Computed values

Calculations on LiTlC4O4 (I-4) with DD-r²SCANH with spin-orbit coupling yield a theoretical band gap of 4.3 eV.
Calculations on HfZrO2Se2 (R3) with hybrid DFT (HSE06) yield a theoretical band gap of 3.1 eV.